Formula & Space group & Theory & Enthalpy of mixing ΔH$_{mix}$ from the Pmm2 end members Au$_{3}$AgIn$_{3}$Sn and Cu$_{3}$AgIn$_{3}$Sn [meV per atom] \\
\hline
Cu$_{5}$AuAg$_{2}$In$_{6}$Sn$_{2}$ & Fmm2 & DFT-PBEsol & 8.334 \\